{"compound": "CaSb₂S₄", "space_group": "C2", "method": "r2SCAN+rVV10", "formation energy per atom [eV atom⁻¹]": -0.87}
{"compound": "C₁₂H₁₇NO₃", "space_group": "P1̄", "method": "r2SCAN+rVV10", "formation energy per atom [eV atom⁻¹]": -0.30}
{"compound": "CuZn2WO6", "space_group": "P21/c", "method": "r2SCAN+U", "formation energy per atom [eV atom⁻¹]": -1.66}
{"compound": "Rh₄Ir₄Pt", "space_group": "I4/mmm", "method": "r2SCAN", "formation energy per atom [eV atom⁻¹]": -0.01}